We ran DFT (r2SCAN) on Sc2Hf2Zr5 (C2/m, #12) and found that its shear modulus is 34.2 GPa, its modulus of elasticity is 90.2 GPa, its negative ratio of transverse to axial strain is 0.32, its theoretical density is 7.14 g/cm³, its bulk modulus under hydrostatic loading is 82.1 GPa and its universal anisotropy is 1.1.